With r2SCAN, we obtain for C on Si's site next to Zr on Si's site in alpha-quartz SiO2 (P3221) (charge 0, C1 symmetry, local vibrational mode: the 2nd highest of 5, mainly a stretch of O-C, in a phonon gap) (remark: the structure may be metastable in r2SCAN) a mode kinetic energy fraction on the defect C of 0.38, a fraction of the mode's kinetic energy on a nearby O atom (larger contribution of 2 such atoms) of 0.16, a squared amplitude of the normalised mass-weighted eigenvector on one O atom at a distance of 1.39 Å from the defect C of 0.10, a fractional contribution of a nearby oxygen atom to the kinetic energy of the mode (lesser of 2 such contributions) of 0.09 and an angle between the c axis and the displacement of the defect C atom of 79 degrees. Calculations on the (B_{Si}–C_{Si}) defect complex in β-Si3N4 (charge 0, C1 symmetry, local vibrational mode: the 3rd highest of 5, in a phonon gap) with r2SCAN yield a squared amplitude of the normalised mass-weighted eigenvector on one N atom at a distance of 1.57 Å from the defect B of 0.21, a squared amplitude of the normalised mass-weighted eigenvector on one N atom at a distance of 1.58 Å from the defect B of 0.12, a fraction of the mode's kinetic energy on a nearby N atom (larger contribution of 2 such atoms) of 0.12, a mode kinetic energy fraction on the defect B of 0.11, a fractional contribution of a nearby nitrogen atom to the kinetic energy of the mode (lesser of 2 such contributions) of 0.06 and a fraction of the mode's kinetic energy on a nearby Si atom of 0.02. With r2SCAN, we obtain for C on Si's site next to interstitial F in diamond cubic Si (Fd-3m) (charge +1, C1 but nearly Cs symmetry, local vibrational mode: the 4th highest of 4) a mode kinetic energy fraction on the defect C of 0.74, a mode KE fraction on one Si at 2.04 Å from defect C (higher of 2 values) of 0.06, a fraction of the mode's kinetic energy on a Si atom 2.04 Å from the defect's C atom (smaller fraction of 2 such atoms) of 0.06, a kinetic energy fraction of the mode localized on a Si neighbor at 1.73 Å from the defect F of 0.05, a kinetic energy fraction of the mode localized on a Si neighbor at 2.00 Å from the defect C of 0.03 and a vibration angle of the defect's C atom from a ⟨110⟩ direction of 1 degrees. Calculations on the point defect O_{i} in alpha-Al2O3 (R-3c, rhombohedral) (charge 0, C2 symmetry, local vibrational mode: the only one, mainly a stretch of O-O) with r2SCAN yield a squared amplitude of the normalized mass-weighted eigenvector on one O atom at a distance of 1.46 Å from the defect O of 0.48, a mode kinetic energy fraction on the defect O of 0.48 and an angle between the c axis and the displacement of the defect O atom of 49 degrees. With r2SCAN, we obtain for C on Si's site next to Cl on C's site in 4H-SiC (P63mc) (4H polytype, charge +3, Cs symmetry, local vibrational mode: the 2nd highest of 4) (remark: may lie within the host's longitudinal optical band) a mode kinetic energy fraction on the defect C of 0.43, a proportion of the vibrational mode's kinetic energy localised on one carbon atom 1.54 Å from the defect's carbon of 0.10, a proportion of the vibrational mode's kinetic energy localised on one carbon atom 1.53 Å from the defect's carbon of 0.10, a proportion of the vibrational mode's kinetic energy localised on one carbon atom 1.52 Å from the defect's carbon of 0.08 and an angle between the c axis and the displacement of the defect C atom of 20 degrees.